low-density amorphous structure of InGaZnO4 at 4.75 grams per cubic centimetre, O atom (bonded to 1 In, 1 Ga and 1 Zn; to 2 In, 1 Ga and 1 Zn without the defect; 2.85 Å from the defect) at an O vacancy (charge +2; the missing O was bonded to 1 In, 1 Ga and 2 Zn; nearest metals Zn at 2.0 Å, Ga at 2.1 Å, Zn at 2.1 Å, In at 2.9 Å and Zn at 3.1 Å) by r2SCAN meta-GGA (remark: such values missed their lab check; a learned potential made the glass) → ¹⁷O QCC (C_Q) 4.82 MHz, electric field gradient asymmetry parameter 0.67